First-principles data

formula	space group	case	theory	remark	result
zirconium silicate	I4$_{1}$/amd	H in an interstitial position adjacent to H in an interstitial position, ground-state configuration in each charge state	HSE06	the pair may not be bound; not checked against measurements	CTL (0/-2) referenced to the valence band edge, cell volume changed hydrostatically by -1.5% 5.656 eV; CTL (0/-2) referenced to the valence band edge, cell volume changed hydrostatically by +1.5% 5.583 eV; defect level E(0/-2) − E$_{v}$, (001) biaxial strain of -2% 5.589 eV; defect level E(0/-2) − E$_{v}$, (001) biaxial strain of +2% 5.609 eV; (0/-2) charge transition level above the VBM at -1% strain under uniaxial stress along [100], most favorable defect orientation 5.604 eV; (0/-2) charge transition level above the VBM at +1% strain under uniaxial stress along [100], most favorable defect orientation 5.611 eV
the aqueous cleavage of the Si-O bond of Si(CH3)(OH)2-OSiH3 (a cluster model of a low-k organosilicate) by OH⁻	-	3 further explicit waters, etchant at 1 mol/L, associative path	ωB97M-V/SMD//B3LYP-D4	this method missed its lab check	ΔE‡_elec(gas) contribution to ΔG‡ (25 °C) 28.6 kJ/mol; implicit solvation term in ΔG‡ (25 °C) 23.4 kJ/mol; zero-point vibrational energy (ZPVE) contribution to the Gibbs energy of activation at 25 °C 2.4 kJ/mol; thermal enthalpy term in the activation free energy at 25 °C -5.6 kJ/mol; −TΔ‡S (25 °C) 13.7 kJ/mol
a-InGaZnO$_{4}$ model prepared by cooling at 3 K/ps	-	O atom (bonded to 2 In and 1 Zn; to 2 In, 1 Ga and 1 Zn without the defect; 3.68 Å from the defect) at interstitial H (charge -1; as H on metal; nearest metals Zn at 1.7 Å, Ga at 1.8 Å, Ga at 3.0 Å, Zn at 3.3 Å and Ga at 3.3 Å)	r2SCAN	such values missed their lab check; a learned potential made the glass; usually not the lowest form at this charge; includes a lasting rearrangement of the glass	¹⁷O C_Q 4.12 MHz; η$_{Q}$ 0.59
reaction 3 MoO2I2(g) + SiH(CH3)3(g) → Mo(s) + 2 MoOI3(g) + SiO(g) + 3 CO(g) + 5 H2(g)	-	-	ωB97M-V with measured sublimation enthalpies	this method missed its lab check	Δ$_{r}$H(298 K) 5.30 eV
He–Ga pair (neutral atoms, isolated)	-	lowest electronic state found, relative to the separated-atom limit	scalar-relativistic MP2	not checked against measurements	pair potential V(r) at r = 0.07 Å 7600.3 eV; pair potential V(r) at r = 0.1 Å 4461.0 eV; pair potential V(r) at r = 0.125 Å 3120.2 eV; pair potential V(r) at r = 0.15 Å 2281.5 eV; pair potential V(r) at r = 0.2 Å 1313.4 eV; pair potential V(r) at r = 0.25 Å 806.9 eV
zinc-blende BP	F-43m	H on P's site, neutral, H relaxed off the site, 1e20 defects/cm³	r2SCAN + T-matrix and Boltzmann transport	this method missed its lab check	mean inverse phonon lifetime at 1.5 THz from defect-induced force-constant changes alone 0.22 ns⁻¹; mean inverse phonon lifetime at 2 THz from defect-induced force-constant changes alone 0.83 ns⁻¹; mean inverse phonon lifetime at 3 THz from defect-induced force-constant changes alone 14 ns⁻¹; mean inverse phonon lifetime at 4 THz from defect-induced force-constant changes alone 130 ns⁻¹; mean inverse phonon lifetime at 6 THz from defect-induced force-constant changes alone 150 ns⁻¹; mean inverse phonon lifetime at 8 THz from defect-induced force-constant changes alone 150 ns⁻¹
alpha-quartz silica	-	Cu in an interstitial position, charge 0, spin 1/2, about C2 symmetry, nucleus: Cu with 2 O at 2.15 to 2.16 Å and 1 Si at 2.33 Å, part of the defect and with the most spin	r2SCAN on HSE06 geometries	not checked against measurements; this charge is never the stable one; the sign means little, as η is near 1	⁶³Cu NQCC (eQV_zz/h) 17.8 MHz
aluminum nitride	-	Zn–vacancy pair moving on the Al sublattice, path: the lowest for long-range travel within one plane, charge -4	PBEsol	the pair may not be bound; not checked against measurements	diffusion energy barrier 2.19 eV